First-principles data

unmodified cobalt (0001), ordered monolayer of the amine C18H39N (R-NH2 → RNH2*, R = octadecyl), 3.81 molecules per nm², 1 per cell / rev-vdW-DF2 (remark: not checked against measurements; uncertain by about 0.2 μB) / ΔM_spin of the FM slab upon adsorption -0.2 μB per molecule